DFT (r2SCAN) gives an La atom inserted into amorphous SiOCN containing 11% H (defect charge 0, energetically preferred site of each cell, arithmetic mean over cells) (remark: this method missed its lab check; the glass is a bond-switching model; charge or spin leaves the guest in some cells) a distance from La to its nearest atom of 2.25 Å.